Ga7InN8 (space group P3m1), neutral missing nitrogen atom (v_N) (site 3 of 8), cell size N_atoms = 48 by LDA (remark: doubtful) -> net magnetic moment of the simulation cell (spin only) 0.370 μB, maximum site-projected spin moment 0.031 μB
AlBN2 (space group Cm), C substituting for N (4-fold site), 1 in 16 by LDA -> net magnetic moment of the simulation cell (spin only) 1 μB, maximum site-projected spin moment 0.594 μB
SiSe2 (space group C2/c), As substituting for Se, 1 in 24 by PBEsol+D3 -> net magnetic moment of the simulation cell (spin only) 1 μB, maximum site-projected spin moment 0.258 μB
Al7P4As3 (space group R3m), neutral As vacancy (site 2 of 3), 42-atom cell by PBEsol+D3(BJ) (remark: doubtful) -> net magnetic moment of the simulation cell (spin only) 0.003 μB, maximum site-projected spin moment 0.000 μB
Al6P5N (space group P31m), neutral N interstitial, 36-atom cell by r2SCAN -> net magnetic moment of the simulation cell (spin only) 1 μB, maximum site-projected spin moment 0.290 μB
Al2GaInN4 (space group P-42m), substitutional lead impurity at the gallium site (Pb_Ga), on 1 of 4 sublattice sites by MS2 -> net magnetic moment of the simulation cell (spin only) 0.926 μB, maximum site-projected spin moment 0.093 μB
In2CS (space group P3m1), substitutional titanium impurity at the indium site (Ti_In) (3-fold site), (0001) biaxial strain ε_∥ = +1% (ordered-cell indexing), 12.5% Ti by rSCAN (remark: doubtful: the moment doesn't fit the electron count, so bands are partly filled on this k-mesh) -> net magnetic moment of the simulation cell (spin only) 0.884 μB, maximum site-projected spin moment 0.456 μB
wurtzite magnesium telluride, neutral missing magnesium atom (v_Mg), cell size N_atoms = 36 by PBE (remark: doubtful) -> net magnetic moment of the simulation cell (spin only) 2 μB
moissanite-6H (carborundum), substitutional phosphorus impurity at the silicon site (P_Si) (site 2 of 3), on 1 of 24 sublattice sites by PBE (remark: doubtful) -> net magnetic moment of the simulation cell (spin only) 0.364 μB, maximum site-projected spin moment 0.020 μB
calcium disilicide (space group P4332), neutral missing calcium atom (v_Ca), cell size N_atoms = 24 by PBE (remark: doubtful) -> net magnetic moment of the simulation cell (spin only) 0.486 μB, maximum site-projected spin moment 0.012 μB
GaIn3Se3S (space group P3m1), substitutional mercury impurity at the gallium site (Hg_Ga), on 1 of 4 sublattice sites by PBE+D3(BJ) (remark: doubtful: the moment doesn't fit the electron count, so bands are partly filled on this k-mesh) -> net magnetic moment of the simulation cell (spin only) 0.555 μB, maximum site-projected spin moment 0.033 μB
GeSi9 (space group Cm), neutral missing silicon atom (v_Si) (site 8 of 9), cell size N_atoms = 30 by r2SCAN -> net magnetic moment of the simulation cell (spin only) 2.001 μB, maximum site-projected spin moment 0.178 μB
wurtzite AlN (space group P63mc), neutral N vacancy, 36-atom cell by PBE -> net magnetic moment of the simulation cell (spin only) 0.999 μB, maximum site-projected spin moment 0.037 μB
AlGaP2 (space group P3m1), neutral missing aluminum atom (v_Al) (site 2 of 3), cell size N_atoms = 36 by rSCAN -> net magnetic moment of the simulation cell (spin only) 1 μB, maximum site-projected spin moment 0.221 μB
BiSbSe3, neutral antimony-on-selenium antisite defect (Sb_Se) (next to 3 Sb) in a sheet, in-plane strain ε_xx = ε_yy = +1.5%, 35 atoms per cell by RPBE (remark: doubtful) -> net magnetic moment of the simulation cell (spin only) 0.426 μB, maximum site-projected spin moment 0.078 μB
ZnK4P2 (space group R-3m), substitutional gallium impurity at the zinc site (Ga_Zn), +3% biaxial strain in the (0001) plane (indexed on the ordered cell), 1 in 4 by PBE (remark: doubtful: the moment doesn't fit the electron count, so bands are partly filled on this k-mesh) -> net magnetic moment of the simulation cell (spin only) 0.736 μB, maximum site-projected spin moment 0.120 μB